DFT results

| crystal | symmetry | system | theory | remark | highest phonon wavenumber at q = 0 (without LO–TO splitting) [cm-1] |
|---|---|---|---|---|---|
| Mg2Sb | Fm-3m | - | SevenNet-0 (machine-learned potential) | without LO-TO splitting | 198 |
| TaVO5 | Pmn21 | +0.8% biaxial strain in the (010) plane | PET-OMAD-S+D3(BJ) (machine-learned potential) | without LO-TO splitting | 991 |